- 2H-Si0.5Ge0.5, +2.4% axial strain along [11-20] at fixed cross-section: HSE calculated minimum direct band gap 0.763 eV
- monoclinic ordered PdSi0.25Ge0.75 (P21/m, monoclinic), at a pressure of 12 GPa: r²SCAN+SOC cell volume per atom 15 Å3/atom
- MgSiAs2 (Pna21), on the lattice of MgSiP2: GGA-PBEsol hole conductivity effective mass (directional harmonic mean) 0.351 mₑ
- rhombohedral YBiCr2O6 (R3, rhombohedral), +3.6% (0001) biaxial strain: MACE-MPA-0 (machine-learned potential) cell volume per atom 13 Å3/atom
- ScAlO3 (Pm-3m): GW (G0W0@PBEsol) calculated minimum direct band gap 4.123 eV
- monoclinic TiNbSi4 (P21/m, monoclinic): GGA-PBEsol E_form -0.6 eV/atom
- zincblende ZnS, +1.5% biaxial strain in (110), no Poisson relaxation: GGA-PBEsol static dielectric constant ε_0 9 [experiment: unstrained ZnS (sphalerite, F-43m): static permittivity = 8.37 (298 K, at 10 kHz)]
- tetragonal LiBiSe2 (P4mm, tetragonal): PET-OMAD-S+D3(BJ) (machine-learned potential) E_form -0.7 eV/atom
- BaCaHf2O6 (P4/mmm): revPBE (remark: doubtful: it includes the strain energy of another functional's geometry) E_form -3.2 eV/atom
- hexagonal K6ZnTe4 (P63mc, hexagonal): HSE06@PBE calculated minimum direct band gap 2.296 eV
- cuprite Cu2O: PBE0 calculated VBM–CBM gap 2.9 eV [experiment: band gap = 2.17 eV (cubic, 298 K)]
- TaRuIrCo (Pmmm), +1.6% uniaxial strain along [100], other dimensions held: MS2 average DOS within approximately ±0.2 eV of the Fermi level 0.740 states/eV per atom, mean magnitude of the group velocity on the Fermi surface 4.052 10⁵ m/s